First-principles data

Compound, Symmetry, System, Functional, Remark, Surface energy [J/m2]
Y18Cu6SnSi5S42(11-20), "R3, no. 146", -, DFT (r2SCAN), -, 0.67
rubidium yttrium telluride (RbYTe2), "P6_3/mmc, no. 194", (10-11) surface plane, DFT (r2SCAN), -, 0.42
lutetium cadmium selenide (Lu2CdSe4), "Fd-3m, no. 227", (111) surface plane, DFT (r2SCAN), -, 0.69
palladium thallium arsenide (Pd5TlAs), "P4/mmm, no. 123", (101) surface plane, DFT (r2SCAN), -, 1.26
intermetallic TiCo4Be3(110), "P4/mmm, no. 123", NSP calculation, DFT (r2SCAN), -, 2.98
strontium copper oxide (Sr4Cu2O7), "P2_1/c, no. 14", (10-3) surface plane, DFT (r2SCAN), -, 0.97
intermetallic RhPtBeZn(110), "F-43m, no. 216", -, DFT (r2SCAN), -, 1.97
WC-type ZrSe(10-10), -, -, DFT (r2SCAN), -, 1.49
Al3BC(0001), "P6_3cm, no. 185", -, DFT (r2SCAN), may be polar, 1.84
scandium niobium silicide (ScNb2Si2), "P4/mbm, no. 127", (201) surface plane, DFT (r2SCAN), -, 2.24
Ga16PN15(111), "Im-3m, no. 229", -, DFT (r2SCAN), perhaps lowered by a distortion, 0.70
hafnium tantalum silicide (HfTa2Si6), "C222, no. 21", (021) surface plane, DFT (r2SCAN), -, 1.86